Computed values

TASK predicts that the O_N centre near the interface of Al₂O₃-capped GaN(0001) (1.1-Å depth in GaN relative to interface 2, (000-1) (N-polar) GaN face adjoining Al₂O₃, bonded to 1 Al plus 3 Ga atoms) (remark: one site in one model; shallow levels aren't counted) has a q (E_VBM ≤ EF ≤ E_CBM, GaN) of 1 e.
DD-RSH-CAM predicts that Li_Sr in ferroelectric Bi₂O₉SrTa₂ (remark: this method missed its lab check) has a minimum stable charge q_min of -1 e.
LAK on r2SCAN geometries gives an O atom (neighbours Zn at 1.88 Å (which has 3 O), Zn at 1.98 Å (4 O), Zn at 2.07 Å (4 O), In at 2.17 Å (6 O); 3.48 Å from the defect) at an O vacancy with one H 4.3 Å away (charge -1; as H on metal; the missing O was bonded to 2 In and 2 Zn; the metals nearest to the vacant site are In at 1.7 Å, Zn at 1.9 Å, Zn at 2.0 Å, Zn at 2.6 Å and Zn at 3.3 Å) in amorphous multicomponent oxide with In, Ga and Zn cations in a mole ratio of 1:1:2 (remark: such values missed their lab check; a learned potential made the glass; it may ionize in a larger cell; metals trap two of the electrons, and in HSE06 such forms are almost never as stable as charge +1; includes a lasting rearrangement of the glass) a C_Q (e²qQ/h) of ¹⁷O of 1.78 MHz and an asymmetry ηQ of the quadrupole coupling tensor of 0.42.
G0W0@ωB97X-D3(BJ)//ωB97X-D3(BJ) predicts that gaseous CuF(hfac) (name: fluoro(hexafluoroacetylacetonato)copper) (remark: not checked against measurements) has a binding energy of occupied level 43, counted from the highest, with levels of like energy grouped of 38.9 eV.
DFT-r2SCAN gives Se_N in ordered Ga₀.₁₂₅Al₀.₈₇₅N (Cm) (ordered alloy, 4b site with 3 Al and 1 Ga nearest neighbors at an average distance of 1.90 Å) (remark: this charge state isn't settled) a minimum Se–Al interatomic distance in charge state 0 of 2.28 Å and a Se off-site displacement, q = 0 of 0.19 Å.
r2SCAN+rVV10 predicts that a shorted capacitor of polar (Pca21) HfO2 (001) between Ti-ended TiN(111) electrodes (8 cation planes thick, rock-salt TiN strained to fit the film, abrupt single-domain model, polarization counted from cubic fluorite, with 1/2 O added for each outermost cation at its top interface, polarized toward the top interface) (remark: not checked against measurements) has an out-of-plane electric field Ez inside the film (negative if antiparallel to P) of -1.2 MV/cm.
DD-r2SCAN predicts that the N_C–V_C complex in 4H-CSi (h and k C sites, moment 0 μB for q = +3 and 1 μB for q = +2, metastable structure for q = +2) (remark: the pair isn't bound at some charges) has a total mass-weighted distortion ΔQ (+3/+2) of 1.67 amu^½ Å and a maximum atomic displacement between charge states +3 and +2 of 0.20 Å.
DFT-HSE06 gives the N_O–Zr_Hf complex in monoclinic HfO₂ (charge 0, spin 1/2, on the O site with 3 Hf at a mean 2.08 Å, about C1 symmetry, nucleus: Hf with 6 O at 2.04 to 2.23 Å and 1 N at 2.10 Å, 2.1 Å from the atom with the most spin) (remark: this charge is never the stable one; the isotropic part lacks core polarization) a ¹⁷⁷Hf principal hyperfine coupling constant (smallest in magnitude) of -22.3 MHz, a principal component of A(¹⁷⁷Hf) with the second-largest magnitude of -24.0 MHz and a principal component of A(¹⁷⁷Hf) with the largest absolute value of -25.7 MHz.
r2SCAN ΔSCF on r2SCAN+rVV10 geometries gives an N atom (in a molecule with no bond to the surface; bonded to 2 C) of intact adsorbed 1,2,4-triazole on silicon (100) surface (2×1) whose dimers each carry one hydrogen atom and one OH group, with all the groups on the same side of the row (coverage 0.85 × 10¹⁴ cm⁻²) (remark: the surface is metastable, as it has a lower form) an EB(N 1s) (adsorbate-free surface E_vac = 0, calibrated to one experimental line) of 403.76 eV.
r2SCAN+rVV10 predicts that the etch step (*Ge)(*Si)SiCl2 + Cl(g) → (*Ge)SiCl3 + *Si• (Cl• breaking the Si-Si back bond; once the site has reacted with 1 Cl2) on Si0.5Ge0.5(100)-(2×1), with one Cl on each dimer atom (1.22 nm² cell) (remark: not checked against measurements; includes the strain of a crowded layer; one random arrangement of the alloy; without the halogen atom's spin-orbit coupling) has a ΔE_ads before reaction (negative if bound) of -0.35 eV.
PBEsol ΔSCF on r2SCAN+rVV10 geometries predicts that an Al atom (bonded to 4 Co of the surface) of the adsorbed product of the step AlMe* → Al* + Me* (earlier: AlMe3 monomer dissociates at its bond to Me, then the fragment gives Me to the face) on pristine cobalt (0001) substrate (coverage 1.19 × 10¹⁴ cm⁻²) (remark: its lab check passed, but had no case like this; its calibration, in a metal, may not carry over; the product may have lower forms) has a BE(Al 2p3/2) relative to the Fermi edge with single-line experimental calibration of 72.36 eV.
RPBE on rescaled r2SCAN geometries predicts that a free-standing 0.84 nm thick (10-10) film of MoP (P-6m2) (6 atomic layers, unlike faces with the top one P-terminated, with 9.7 O atoms/nm² adsorbed in an ordered layer on the top face, 300 K, current along [0001]) (remark: not checked against measurements; very sensitive to the Fermi level) has a conductance per unit width in the ballistic limit of 4.07 G₀/nm, a Sharvin conductance per unit cross section GSh/A of 0.373 ×10¹⁵ S/m², a conductance per unit cross section relative to bulk in the ballistic limit of 0.506, a σ/σ_bulk (same constant τ) of 0.227 and a ballistic conductance normalized to the clean-film value in the same crystallographic direction of 0.493.
RPBE on r2SCAN geometries predicts that Ir on Si's site in NbSi2 (P6222) (rich limits set by the pure elements or spontaneous vacancies, ignoring other compounds) (remark: not checked against measurements) has a defect formation energy of dissolved Ir, Nb-rich chemical potentials, bulk Ir reference of 0.45 eV and a defect formation energy of dissolved Ir, Si-rich chemical potentials, bulk Ir reference of 1.24 eV.
r2SCAN+rVV10//rev-vdW-DF2 predicts that the dissociation of adsorbed O₂ into 2 O adatoms on Rh(211) at an acetylacetonate coverage of 1.7 nm⁻² (1.78 nm² cell, acac: acetylacetonate) (remark: not checked against measurements; an adsorbed state may be short-lived; the slab's lower magnetic state isn't used) has a ΔE of reaction with adsorbates at infinite separation of -2.59 eV.
optB86b-vdW on r2SCAN geometries predicts that Wᵢ in AlCTi₂ (P6₃/mmc) (remark: not checked against measurements; a lower, disordered structure isn't counted; it pushes an atom of Ti off its site) has a W defect formation energy (reference: elemental bulk W) of 2.57 eV.
rev-vdW-DF2 predicts that a layer of atomic O on the Si-terminated ZrSi2(021) surface (axes c < a < b, 9.8 O atoms/nm²) (remark: this method missed its lab check on pure metals) has a ⟨E_ads⟩ per O, reference H₂O(g) − H₂(g), negative if exothermic of -1.33 eV.
r2SCAN on HSE06 geometries gives Cr_Ti in anatase O₂Ti (I4₁/amd) (charge 0, spin 1, about C2v symmetry, nucleus: Cr with 6 O at 1.77 to 2.06 Å, part of the defect and with the most spin) (remark: not checked against measurements) a chromium-53 nuclear quadrupole coupling constant (NQCC) of 23.3 MHz.
DFT-r2SCAN predicts that the Be_Ga–F_N complex in wurtzite GaN (P6₃mc) (μ_tot(q = 0) = 1 μB, μ_tot(q = -1) = 0 μB) (remark: one charge is never the lowest (negative U); such energies were too low in their lab check) has a vertical optical transition energy for electron ionization at q = -1 of 1.29 eV and a vertical transition energy for radiative hole capture, initial charge state -1 of 1.07 eV.
B3LYP-D4/C-PCM gives the first transition state in the aqueous cleavage of the Si-O bond of Si(OH)3-OH by F⁻ (no further explicit waters, etchant at 1 mol/L, associative path; at this point: Si-F forms) a distance between the central Si and the leaving O of 1.655 Å, an imaginary-mode frequency νi (magnitude) of 169 1/cm, a length of the partially formed Si-F bond of 2.336 Å and an entering group–reaction centre–leaving group angle of 79 degrees.
DFT-r2SCAN predicts that a periodically ordered alloy containing 1 Bi_As per 8 As lattice sites in AsGa (F-43m) (electrically neutral F-43m cell of Ga₈As₇Bi, tensile test along [111], fully relaxed apart from the imposed strain) has a volume strain εV in tension at ε = 15% of 11.7 %, a volume strain εV in tension at ε = 16.2% of 12.9 % and a volume strain εV in tension at ε = 17.5% of 14.1 %.
r2SCAN+rVV10 gives the etch step *ZrF + HF(g) → *ZrF-F + H (on 1 O), where F is shared with Zr (HF splitting its H-F bond; once the site has reacted with 1 HF) on adsorbate-free m-ZrO₂(-111) (A = 1.33 nm² per surface cell) (remark: not checked against measurements; a higher saddle may lie on the way; the saddle covers only a later part of the step; the saddle covers only part of the step) an activation barrier in the reverse direction of 0.07 eV.
DD-PBE0 on HSE06 geometries predicts that the C_Al–Zn_Al complex in alpha-Al₂O₃ (R-3c) (charge +3, spin 3/2, about C3 symmetry, nucleus: Al with 6 O at 1.81 to 1.98 Å, 1.94 Å from the atom with the most spin, mean of 3 alike) (remark: a state with opposed spins is lower; the ground state is unsure) has a ²⁷Al quadrupolar coupling constant of 7.32 MHz and a Voronoi atomic spin population ρ of -0.006 electrons.
DFT-r2SCAN gives a Zn atom (neighbours O at 1.84, 1.89 and 1.98 Å; nearest metal In at 3.09 Å; 2.76 Å from the defect) at an O vacancy (charge +2; the missing O was bonded to 2 In and 1 Zn; nearest metals In at 2.3 Å, Zn at 2.6 Å, Zn at 2.8 Å, In at 2.9 Å and Zn at 3.2 Å) in amorphous In-Ga-Zn oxide (In:Ga:Zn = 2:1:2) (remark: not checked against measurements; a learned potential made the glass; without the cell's charged background, about 0.2 eV higher per unit of positive charge; with the core hole its sign may differ) a Zn 1s binding energy shift in the initial-state approximation, relative to the Zn mean in the pristine film of 1.06 eV and a change in the atom's initial-state Zn 1s binding energy on introducing the defect of 1.13 eV.
HSE06 on r2SCAN geometries gives an O atom (neighbours Ga at 2.03 Å (which has 4 O), Zn at 2.03 Å (4 O), In at 2.13 Å (4 O), In at 2.20 Å (6 O); 2.61 Å from the defect) at an O vacancy with one H 3.1 Å away (charge 0; as H on metal; the missing O was bonded to 2 In and 2 Ga; the metals nearest to the vacant site are Zn at 2.2 Å, In at 2.2 Å, In at 2.3 Å, In at 2.5 Å and Ga at 3.6 Å) in amorphous multicomponent oxide with In, Ga and Zn cations in a mole ratio of 3:2:1 (remark: a learned potential made the glass; it may ionize in a larger cell; this form is never the stable one in HSE06) an atomic s spin population ρs in the PAW sphere of 0.006 electrons and a p-electron spin moment of the atom within its PAW sphere of 0.044 electrons.